DFT results

ZrNCl, isolated sheet, -0.75% uniaxial strain in its plane, at right angles to a shortest lattice vector by PBEsol => wavenumber of the lowest-lying optical phonon at the Brillouin zone centre (negative if imaginary) 121.2 cm^-1
pyrite-type RuTe2, +3% biaxial strain in the (001) plane by PBE => wavenumber of the lowest-lying optical phonon at the Brillouin zone centre (negative if imaginary) 92.70 cm^-1
Y2Se3 (#166), on the lattice of Bi2Se3 by LDA => wavenumber of the lowest-lying optical phonon at the Brillouin zone centre (negative if imaginary) 56.50 cm^-1
ordered CsI0.5Br0.5 (#225), -0.8% biaxial strain in the (001) plane by PBE => wavenumber of the lowest-lying optical phonon at the Brillouin zone centre (negative if imaginary) 47.11 cm^-1